First-principles data

DFT (LDA) gives Co2RhNb (P4/mmm, No. 123) an elastic-constant Debye temperature T_D of 550.0 K.
DFT-r2SCAN gives V2HfTaN4 (Pmm2, No. 25) a mean atomic volume of 10.0 Å^3/atom.